BiAsSeTe2 (space group R3m), sheet, 2 layers | LDA (remark: doubtful) | E_vac − E_CBM 4.75 eV
Hf1 Pt1 S2 Se2 (space group #6) | PET-MAD-S 1.6+D3(BJ) (machine-learned potential) | volume per atom 21.9 Å3/atom
La1 O6 Sc2 Y1 (space group #8) | PBEsol | ΔEf -3.53 eV atom⁻¹
α-cristobalite germanium dioxide(0 0 1) surface (space group #92), 14.4 Å thick layer | PBE (remark: doubtful: it includes the strain energy of another functional's geometry) | surface energy γ 1.37 J/m²
Al1 Ga2 N4 Sc1 (space group #111), neutral point defect Al_Sc, 32-atom cell, chemical potentials of the pure elements | PBE | ΔEf 0.16 eV
Cd2 S3 Zn1(1 0 0) surface (space group #119), 4.1 Å thick layer | PBE | mean nearest-neighbor separation 2.377 Å | distance between the top and bottom atomic planes of the slab 2.385 Å | shortest interatomic distance d_min 2.268 Å
Ge1 N4 Si2(0 1 0) surface (space group #11), 4.5 Å thick layer | HSE06@PBE | E_vac − E_CBM 5.01 eV
H2 O2 Zn1 (space group #164), isolated sheet, number of layers: 2 | revPBE+D3(BJ) | E_vac − E_VBM 3.53 eV
As2 Mn1 Y1 (space group #129) | PBE | volume per atom 18.6 Å3/atom
Al4 Cu1 Pt1 (space group #97) | EAM (force field) | volume per atom 16.2 Å3/atom
Ag2 Li3(1 1 0) surface (space group #123), 4.5 Å thick layer | PET-OMAD-S (machine-learned potential) | surface energy γ 0.63 J/m²
calcium plumbate(0 1 0) surface (space group #55), 4.9 Å thick layer | MS2 | E_vac − E_CBM 2.95 eV
Ag1 Cu1 Ru1 (space group #107) | PBEsol | ΔEf 0.38 eV atom⁻¹
Al3 Si5 Ti4 (space group #8) | r2SCAN | average DOS within approximately ±0.4 eV of the Fermi level 0.417 states/eV per atom | energy relative to the composition-weighted average of TiSi2 and TiAl2 in their Cmcm forms -11.23 meV per atom
Ga1 Pd2 Sb1 (space group #31) | MACE-MPA-0 (machine-learned potential) | GH 30.80 GPa | polycrystalline Young's modulus (Hill) 82.83 GPa
S2 Se2 Sn1 Zr1 (space group #10) | PET-OMat-S+D3(BJ) (machine-learned potential) | bulk modulus K 36 GPa
iron(1 1 1) surface (space group #225), 5.9 Å thick layer | PBEsol | mean nearest-neighbor separation 2.388 Å | distance between the top and bottom atomic planes of the slab 3.884 Å | shortest interatomic distance d_min 2.388 Å
As4 Cd1 In4 S1(11-20) surface (space group #160), 6.5 Å thick layer | HSE06 | E_vac − E_CBM 4.15 eV
4H-silicon carbide | LDA | calculated direct gap Eg,dir 3.311 eV [lab value: SiC (3C, F-43m): smallest direct gap 6.0 eV (298 K)]
Ca1 Cu1 P1(11-20) surface (space group #194), 4.0 Å thick layer | PBEsol | E_vac − E_VBM 3.84 eV
Au3 Nb1 S1 Se3 (space group #160) | PW91 | reciprocal of the direction-averaged inverse hole effective mass 0.460 m₀
ilmenite-type magnesium metastannate (space group #148) | revTPSS (remark: doubtful: it includes the strain energy of another functional's geometry) | ΔEf -2.22 eV atom⁻¹
Al1 In1 Se2, isolated sheet | HSE06 (remark: doubtful) | E_vac − E_VBM 6.61 eV
C1 Ge5 Si2 (space group #156) | PBEsol | ΔEf 0.35 eV atom⁻¹